Calculated properties

Compound, Symmetry, Case, Functional, Remark, Result
tetragonal Mn5In2Al, "I4/mmm, tetragonal", -, rVV10, -, calculated bandgap energy 0.0 eV
tetragonal Ti5Al11, "P4mm, tetragonal", -, LDA, -, density of states within about 0.4 eV of the Fermi energy 0.482 states/eV per atom
orthorhombic B2PN, "Amm2, orthorhombic", -, r²SCAN+rVV10, -, strong optical absorption onset E_onset at 10 μm⁻¹ 2.085 eV; reflectance at 589 nm 30.29 %; index of refraction at 589 nm 3.372; 589 nm extinction coefficient 0.484; index of refraction at 193 nm 2.184; 193 nm extinction coefficient 0.608
monoclinic C4S6, "P2_1/c, monoclinic", under 1.5 GPa, rVV10, -, calculated bandgap energy 1.2 eV
tetragonal Ti2Co3Ni2Al3, "P4mm, tetragonal", +4.5% axial strain in the [100] direction, GGA-PBEsol, -, volume 12 Å^3/atom
Hf2ScN, R3m, -, PET-OMAD-S (machine-learned potential), -, frequency of the lowest Γ-point optical mode (negative values denote imaginary frequencies) 103.6 cm-1
BaPdAuGa, R3m, on the lattice of BaPdCuGa, SevenNet-0 (machine-learned potential), -, bulk elastic modulus 77 GPa
VSeS, R-3m, on the lattice of TaSeS, rev-vdW-DF2, -, density of states within about 0.2 eV of the Fermi energy 0.537 states/eV per atom; spin polarisation near the Fermi level 34.34 %; largest local magnetic moment (spin contribution) 1.082 μB
orthorhombic Mg2AgF5, "Cmcm, orthorhombic", -, GGA-PBEsol, -, conduction-band effective mass 0.55 m0
tetragonal Mg3CoAu2, "P4/mmm, tetragonal", -, r²SCAN, -, ΔEf -0.3 eV/atom
rhombohedral RuCo2Ni2Si10, "R3m, rhombohedral", -3.6% (0001) biaxial strain, r²SCAN, -, a 3.638 Å; length of lattice vector c 49.42 Å; crystallographic density Dx 5.426 g/cm3; avg. NN distance rNN 2.272 Å; shortest Ni–X distance (X in the first shell) 2.256 Å; longest Ni–X distance (X = first-shell neighbor) 2.412 Å
monoclinic Ga4SbAs3, "Cm, monoclinic", +1.5% axial strain in the [001] direction, LDA, -, strain energy 1.778 meV per atom; uniaxial tensile stress (negative in compression) 1.588 GPa
AuCu2Ag, P4/mmm, -, HSE, -, "C13 115.5 GPa; C33 128.3 GPa; C44 64.00 GPa; ν (Hill average) 0.380; polycrystalline longitudinal elastic wave velocity vl 3.669 km/s; speed of sound (shear waves, polycrystal) 1.614 km/s"
tetragonal Mo2Co5NiAl4, "I4/mmm, tetragonal", -, GGA-PBEsol, without LO-TO splitting, ω_max(Γ) 413 cm-1
tetragonal ZnB2GeN4, "I-42m, tetragonal", -, HSE, -, calculated bandgap energy 4.3 eV
monoclinic Ba3SrMn2O6, "C2, monoclinic", at the lattice parameters of Ba3SrCu2O6, r²SCAN, -, net magnetic moment μ 0.6 μ_B/atom